First-principles data

crystal & system & method & remark & result \\
\hline
SnS-type SnSe monolayer & with -4% biaxial strain applied, after relaxing an initially polar structure & LDA & not checked against measurements; it has no polar well & armchair-direction cell parameter 4.029 Å; lattice period along the zigzag axis 4.030 Å; separation of the two outermost atomic planes 3.30 Å; polar metal displacement (armchair direction) 0.001 Å; normal component of the 2D stress tensor along armchair (tension-positive convention) -1.54 N/m; 2D stress in the zigzag direction (tensile positive) -1.53 N/m \\
SnS-type SnTe monolayer & with +1% biaxial strain applied, after relaxing an initially polar structure & r²SCAN+rVV10 & not checked against measurements & armchair-direction cell parameter 4.651 Å; lattice period along the zigzag axis 4.546 Å; separation of the two outermost atomic planes 3.00 Å; polar metal displacement (armchair direction) 0.269 Å; 2D electric polarization in the plane of the sheet 249 pC/m; Z_eff per metal atom over its polar displacement 6.1 e \\
SnS-type GeSe monolayer & polar input structure, geometry optimized & r²SCAN+rVV10 & not checked against measurements & armchair-direction cell parameter 4.616 Å; lattice period along the zigzag axis 3.772 Å; separation of the two outermost atomic planes 2.59 Å; polar metal displacement (armchair direction) 0.577 Å; 2D electric polarization in the plane of the sheet 494 pC/m; Z_eff per metal atom over its polar displacement 4.7 e \\
SnS-type GeS monolayer & with -1% biaxial strain applied, after relaxing an initially polar structure & PBEsol & not checked against measurements & armchair-direction cell parameter 3.991 Å; lattice period along the zigzag axis 3.699 Å; separation of the two outermost atomic planes 2.42 Å; polar metal displacement (armchair direction) 0.318 Å; 2D electric polarization in the plane of the sheet 359 pC/m; Z_eff per metal atom over its polar displacement 5.2 e \\
ML SnS (SnS structure) & with -2% strain applied along zigzag at constant armchair lattice parameter, initialized polar and then relaxed & PBEsol & not checked against measurements & armchair-direction cell parameter 4.088 Å; lattice period along the zigzag axis 3.964 Å; separation of the two outermost atomic planes 2.91 Å; polar metal displacement (armchair direction) 0.136 Å; 2D electric polarization in the plane of the sheet 135 pC/m; Z_eff per metal atom over its polar displacement 5.0 e \\